Task: estimate the HSE06 result for neutral Vac_Mg in rhombohedral In2MgGeO6 (space group R3, #146) (relative to the pure elements, supercell of 40 atoms) (remark: doubtful: it includes the strain energy of another functional's geometry).
Answer: energy of formation 9.7 eV

Q: What does MACE-MPA-0 (machine-learned potential) give for MnFeCoPd8 (space group Cm)?
A: The average volume per atom is 15 Å3/atom.

Task: estimate the optB88-vdW result for neutral Vac_Se (next to 2 Hf and 1 Sn) in a sheet of Sn2HfS2Se4 (supercell size: 27 atoms) (remark: doubtful).
Answer: ionisation energy 6.0 eV

Q: What does r2SCAN give for a film with its surfaces parallel to the (10-10) planes of Zr8NO2 (film thickness ~12 Å, plane indexed on the ordered lattice, Se replacing the outermost O atoms)?
A: The E_vac − EF is 3.3 eV.

Q: What does PBEsol give for vanadium on the molybdenum site (site 1 of 2) in triclinic MoSrN3 (space group P1, #1) (1-in-6 replacement)?
A: The net spin magnetisation per cell is 1 μB and the largest single-site spin moment (m_max) is 0.185 μB.

Q: What does HSE06 give for monoclinic CoLaN3 (space group C2/m, #12)?
A: The theoretical widest band gap in the vicinity of the Fermi level is 1.362 eV and the theoretical HOMO-LUMO energy gap ΔEHL is 1.362 eV.

Task: estimate the PBEsol+SOC result for the (110) surface plane of tetragonal Co2NbSc (space group P4/mmm, #123) (film 6.4 angstroms in thickness).
Answer: magnetic moment per atom 0.1 μB/atom

Task: estimate the r2SCAN result for the (11-20) surface plane of trigonal AlCoIr2 (space group P3m1, #156) (film 8.1 angstroms in thickness).
Answer: density of states within about 0.2 eV of the Fermi energy 0.793 states/eV per atom, DOS spin polarization near EF 1.26 % and largest single-site spin moment (m_max) 1.994 μB

Q: What does r²SCAN+SOC give for the (100) surface of MgZr2In (space group I4/mmm) (6.5 Å film)?
A: The density of states within about 0.2 eV of the Fermi energy is 1.226 states/eV per atom.

Task: estimate the vdW-DF3-opt2 result for the (110) surface plane of tetragonal Ni5Sc4Ca (space group P4/mmm, #123) (film 9.0 angstroms in thickness) (remark: doubtful: it includes the strain energy of another functional's geometry).
Answer: surface energy σ 1.4 J/m^2

Task: estimate the r²SCAN+rVV10 result for AcSCl (space group F-43m).
Answer: average volume per atom 29 Å3/atom

Task: estimate the r2SCAN result for a film with its surfaces parallel to the (001) planes of Sc5Si2Te2 (approximately 11 Å thick, indexed in the unit cell of the ordered structure).
Answer: E_vac − EF 2.8 eV

Task: estimate the r2SCAN result for Ga substituting for In in CoCuIn (space group Cmcm) (1 in 8).
Answer: density of states within about 0.4 eV of the Fermi energy 0.514 states/eV per atom, net spin magnetisation per cell 0.026 μB and largest single-site spin moment (m_max) 1.735 μB

Task: estimate the B3PW91 result for tetragonal GaNaGeO4 (space group I-4, #82).
Answer: theoretical widest band gap in the vicinity of the Fermi level 5.508 eV and theoretical HOMO-LUMO energy gap ΔEHL 5.508 eV

Task: estimate the HSE06 result for rhombohedral Zn2Cd3S2Se3 (space group R3m, #160).
Answer: average volume per atom 25 Å3/atom

Task: estimate the PBEsol result for monoclinic ordered Sr4Te2.5Se0.5 (space group C2/m, #12).
Answer: formation energy from the elements -1.5 eV atom⁻¹

Q: What does PBEsol give for Sn5Si (space group Cmc21)?
A: The average bond length from Sn to its 4 closest atoms is 2.781 Å.

Q: What does PBEsol give for a neutral Cu interstitial in GaAl2P2As (space group Cm) (36-atom cell, from the pure elements) (remark: doubtful)?
A: The energy of formation is 1.7 eV.

Q: What does HISS+SOC give for the (010) surface plane of orthorhombic cadmium(II) telluride (CdTe) (space group Pbca, #61) (film 13.8 angstroms in thickness) (remark: doubtful: it includes the strain energy of another functional's geometry)?
A: The surface energy σ is 0.2 J/m^2.

Task: estimate the HSE12 result for neutral N_C in rhombohedral Y8C3N (space group R-3m, #166) (supercell size: 24 atoms).
Answer: density of states within about 0.4 eV of the Fermi energy 0.396 states/eV per atom

Q: What does r2SCAN give for Ca6S5 (space group C2/m)?
A: The lattice parameter along the a axis is 6.955 Å, the b-axis lattice constant is 12.05 Å and the c is 6.956 Å.

Task: estimate the r2SCAN result for Au_Co (next to 6 Co, 2 Pd and 4 Pt) in tetragonal PdPt2Co5 (space group I4/mmm, #139) (1-in-20 replacement) (remark: doubtful: the cells may differ in a second way, such as a distortion that only some of them made, so their differences needn't come from the stated change).
Answer: net spin magnetisation per cell 42.78 μB

Task: estimate the MACE-MPA-0 (machine-learned potential) result for the (010) surface of Mg2Ir3Zn3 (space group Amm2) (5.9 Å film).
Answer: surface energy σ 1.4 J/m^2

Q: What does HISS give for the (100) surface plane of tetragonal Al4GaN2P3 (space group I-4m2, #119) (film 5.4 angstroms in thickness)?
A: The electron affinity χ is 4.7 eV.